When an In atom (neighbours O at 2.12, 2.13, 2.13 and 2.16 Å; H at 1.78 Å; nearest metal Zn at 3.03 Å; 1.78 Å from the defect) at an O vacancy holding one H (charge -1; as H on metal; the missing O was bonded to 3 In; nearest metals In at 1.9 Å, In at 2.0 Å, In at 2.7 Å, Zn at 3.0 Å and Zn at 3.1 Å) in amorphous indium zinc oxide with an atomic In:Zn ratio of 2:1 is calculated with LAK ΔSCF on r2SCAN geometries (remark: not checked against measurements; a learned potential made the glass; it may ionize in a larger cell; metals trap two of the electrons, and in HSE06 such forms are almost never as stable as charge +1; without the cell's charged background, about 0.2 eV higher per unit of positive charge), the In 3d binding energy relative to the average for indium in the defect-free film is 0.16 eV.

When $\mathrm{Cl_{O}}$-$\mathrm{Cl_{O}}$ in α-aluminium oxide [R$\bar{3}$c, No. 167] (charge +1, spin 1/2, about C1 symmetry, nucleus: Cl with 3 Al at 2.13 to 2.31 Å, part of the defect, 2.79 Å from the atom with the most spin) is calculated with DFT-HSE06 (remark: this charge is never the stable one; the isotropic part lacks core polarization; in a test radical the isotropic part was over 25% off the all-electron value), the isotropic hyperfine parameter A$_{iso}$ of chlorine-35 is 2.05 MHz and the anisotropic ³⁵Cl hyperfine parameter b (A∥ = a + 2b) is 0.15 MHz.

When a C atom (in C12H33N4Zr; bonded to 2 H, N and C; one of 4 alike) of reacted Zr(NEtMe)4 (turned into C12H33N4Zr (with H from the slab, on Ga and O)) on a-InGaZnO$_4$ functionalized with OH at 6.9 groups/nm² (adsorbed at a surface density of 0.43 × 10¹⁴ per cm²) is calculated with r2SCAN on r2SCAN+rVV10 geometries (remark: one small patch, and a learned potential made the glass; the surface is metastable, as it has a lower form; other products may be lower), the Bader effective charge of carbon in the ground state is 0.37 e, the C Bader charge (core-hole state, incl. hole charge) is -0.74 e, the gain in QTAIM electron population of the adsorbate due to the core hole (exaggerates the charge transfer) is 0.14 and the initial-state ΔBE(C 1s) range across like atoms (max − min) is 0.54 eV.

We ran harmonic transition-state theory on RPBE//rev-vdW-DF2 on the Rh(acac)3* → Rh(CH$_3$C(O)CHC(CH$_2$)O)(acac)2* + H* step on rhodium (111) bearing 3.2 adsorbed C$_2$H$_5$ per nm² (1.57 nm² cell, acac: acetylacetonate) (remark: any barrier to entering the layer is left out; may be too fast, as any rise to the separated fragments isn't counted) and found that its log10(reaction probability per collision from the gas) at 300 °C, site blocking by the layer ignored is -46.8.

We ran DFT-r2SCAN on the point defect $\mathrm{Zr_{Si}}$ in TiSi$_2$ (titanium disilicide) [Cmcm, No. 63] (most stable of the symmetry-inequivalent sites, chemical-potential limits from the pure elements or the onset of spontaneous vacancies, other compounds neglected) (remark: not checked against measurements) and found that its Zr impurity formation energy in the Ti-rich limit, referenced to bulk Zr is 0.28 eV and its Zr impurity formation energy in the Si-rich limit, referenced to bulk Zr is 0.98 eV.

When cleavage of SiH$_2$I$_2$* into SiHI$_2$* + H* on a NbSi$_2$(10$\bar{1}$2) slab terminated by Si and pre-covered by 3.9 N(CH$_3$)$_2$ per nm² (in-plane cell area 1.53 nm²) is calculated with RPBE//rev-vdW-DF2 (remark: not checked against measurements; an adsorbed state may be short-lived; it may split as it lands; the surface itself rearranges; a bond is so stretched that an adsorbate may be little more than its pieces; the layer rearranges into a higher form than its reference, and a lower one may exist), the reaction energy with each species adsorbed separately is 0.60 eV.

When the first transition state in the aqueous cleavage of the Si-H bond of Si(OH)-H on an edge of a ten-atom cage cut from silicon and capped with H, as on a (100) face (a cluster model of silicon) by OH⁻ with N(CH3)4⁺ (3 further explicit waters, etchant at 1 mol/L, its parts already together, associative path; at this point: Si-O forms) is calculated with ωB97M-V/SMD//B3LYP-D4, the Si-H WBO (bond to leaving group) is 0.85, the IAO partial charge of the central Si is 0.76 e, the IAO atomic charge on the departing H atom is -0.20 e and the Wiberg index for the partially formed Si-O bond is 0.13.

We ran DFT-r2SCAN on the O atom (of those within 4 Å) whose 1s level changes most at interstitial H (charge -1) in amorphous indium gallium oxide with an atomic In:Ga ratio of 1:1 (remark: such values missed their lab check; a learned potential made the glass; some sites include a lasting rearrangement of the glass; most sites probably have a lower form) and found that its average absolute ¹⁷O quadrupole coupling constant C_Q for 32 sites is 4.12 MHz, its smallest absolute ¹⁷O quadrupole coupling constant C_Q among 32 sites is 1.66 MHz, its maximum magnitude of the ¹⁷O quadrupolar coupling constant C_Q over 32 sites is 5.87 MHz, its 1σ width of the distribution of oxygen-17 quadrupolar coupling (C_Q) magnitudes over 32 sites is 1.16 MHz, its ¹⁷O NQCC magnitude abs(C_Q), averaged over the 3 sites where it is bonded to 3 Ga is 4.90 MHz and its mean magnitude of the ¹⁷O quadrupolar coupling constant C_Q over the 7 sites coordinated by 2 In and 1 Ga is 4.20 MHz.

We ran rev-vdW-DF2 on the surface step H$_2$* → 2 H* over Al-terminated RuAl(100) carrying 22.3 O per nm² (in-plane cell area 1.07 nm²) (remark: not checked against measurements; the surface itself rearranges; may include a further rebuilding of the surface) and found that its reaction energy with each species adsorbed separately is 0.02 eV.

When the point defect $\mathrm{As_{i}}$ in monoclinic gallia (charge state +5, free-carrier scattering neglected, directionally averaged) is calculated with r2SCAN + T-matrix and Boltzmann transport (remark: this method missed its lab check on dopants that give free carriers; the defect's scattering is probably a little low), the defect concentration giving Δκ$_L$/κ$_L$,0 = −10% at room temperature is 1.2e+19 cm^-3 and the defect concentration giving Δκ$_L$/κ$_L$,0 = −50% at room temperature is 2.1e+20 cm^-3.

We ran RPBE//rev-vdW-DF2 on the surface step H$_2$* → 2 H* over Al-terminated Al$_3$Ti(110) carrying 8.6 I per nm² (in-plane cell area 1.4 nm²) (remark: the surface itself rearranges; the layer rearranges into a lower form than its reference; the layer has a lower arrangement that the search missed; counts from the reactant's rearranged layer; the top may be too high, as its layer is in a higher form than the reactant's; the search may have missed a lower arrangement of the layer; may include a further rebuilding of the surface; a lower path may have been missed; DFT didn't follow the whole path) and found that its activation barrier relative to the adsorbed reactant is 1.66 eV.

We ran transition-state theory on rev-vdW-DF2//r2SCAN+rVV10 on the reaction Ge-O-H* + AlMe3 → Ge-O-AlMe2* + CH4 (next cycle's ligand exchange; following O-H* + GeCl4 → O-GeCl3* + HCl and then O-GeCl3* + H2O → O-GeCl2(OH)* + HCl and then O-GeCl2(OH)* + H2O → O-GeCl(OH)2* + HCl and then O-GeCl(OH)2* + H2O → O-Ge(OH)3* + HCl; the grafted Ge is bonded to one O of the surface) on (101)-oriented alpha-cristobalite SiO$_2$ with a silanol number of 4.9 OH/nm2 (all single silanols) (in-plane supercell area of 1.63 nm²) (remark: r2SCAN+rVV10 missed its lab check on barriers) and found that its log10 of the number of barrier crossings per second per free site from the gas at 1 Torr and 400 °C is 4.5, its lg(k/s⁻¹) for passage over the barrier from the adsorbed state at 100 °C is 7.6, its lg(k/s⁻¹) for passage over the barrier from the adsorbed state at 200 °C is 8.8, its lg(k/s⁻¹) for passage over the barrier from the adsorbed state at 300 °C is 9.6 and its lg(k/s⁻¹) for passage over the barrier from the adsorbed state at 400 °C is 10.1.

We ran r2SCAN on r2SCAN+rVV10 geometries on an N atom (in C4H13HfN2O; bonded to 2 C and Hf; accepting an H bond from O; one of 2 alike) of the adsorbed product of the step O-Hf(NMe2)3* + H2O → O-Hf(NMe2)2(OH)* + HNMe2 (earlier: Hf(NMe2)4 binds at O-H and loses NMe2 as HNMe2) on hydroxylated hexagonal La2O3(0001), with 10.0 OH per nm² (coverage 0.83 per nm²) (remark: one of several forms of this termination; the surface is metastable, as it has a lower form; the product may have lower forms) and found that its Bader effective charge of nitrogen in the ground state is -1.31 e and its initial-state ΔBE(N 1s) range across like atoms (max − min) is 0.07 eV.

When the point defect $\mathrm{Si_{B}}$ in h-boron nitride (at the measured lattice, charge 0, spin 1/2, about C3v symmetry, nucleus: B with 3 N at 1.44 to 1.45 Å, 4.4 Å from the atom with the most spin, mean of 3 alike) is calculated with DD-PBE0 on HSE06 geometries, the ¹¹B isotropic HFCC is 0.15 MHz, the ¹¹B anisotropic hyperfine constant b (A∥ = a + 2b) is 0.22 MHz, the C$_Q$(¹¹B) is 3.73 MHz and the net spin within the atom's Voronoi cell is 0.001 electrons.

We ran DFT-HSE06 on $\mathrm{Ta_{Hf}}$-$\mathrm{Sc_{Hf}}$ in monoclinic hafnium dioxide [P2$_1$/c, No. 14] (charge +1, spin 1/2, about C1 symmetry, nucleus: O with 2 Hf at 2.03 to 2.11 Å and 1 Sc at 2.05 Å, 2.77 Å from the atom with the most spin) and found that its p-projected spin magnetization within the atom's PAW sphere is 0.032 electrons.

When Al(CH$_3$)F(ads) on (Al,Rh)-terminated RhAl(110) with Al(CH$_3$)(ads) already present at 6.9 nm⁻² (in-plane cell area 1.01 nm²) is calculated with rev-vdW-DF2 (remark: the layer rearranges into a higher form than its reference, and a lower one may exist; an adsorbed state may be short-lived), the smallest bond length between Al of the adsorbate and Rh of the surface is 2.51 angstrom, the shortest adsorbate-surface Al-Al bond length is 2.77 angstrom, the smallest bond length between F of the adsorbate and Al of the surface is 1.98 angstrom, the adsorbate Al–C bond length is 1.98 angstrom, the adsorbate C–H bond length is 1.10 angstrom and the adsorbate Al–F bond length is 1.84 angstrom.